Simulation summary

rhombohedral CrS$_2$ (#160) | r2SCAN+rVV10 | magnetic moment 0.00 μB/atom
TlGeSbO4 (P21/m) | r2SCAN+rVV10 | hole DOS mass m$_{dh}$ 5.6 mₑ | valence-band effective DOS at 300 K 3.3e+20 per cm³ | E(VB) − E(VB−1) 0.00 eV